First-principles data

## TiSi (Pnma, #62), phosphorus trapped by the titanium vacancy, P with 2 Si and 6 Ti neighbors, one Si having left its site to become an antisite on the Ti sublattice
r2SCAN meta-GGA results
Bader charge on P: -1.70 e
phosphorus atomic volume V from Bader partitioning: 19.7 Å^3

## bare (110) face of InP, surface P atom (bonded to 3 In, and to In of the adsorbate; 0.1 Å below the adsorbate-free surface's top heavy atom) beside reacted InMe3 (split into C2H6In (on In and P) and CH3 (on P)), surface coverage 0.68 nm⁻²
r2SCAN on r2SCAN+rVV10 geometries results
remark: other products may be lower
atoms-in-molecules (AIM) charge on P in the ground state: -0.92 e
P Bader charge (core-hole state, incl. hole charge): -0.93 e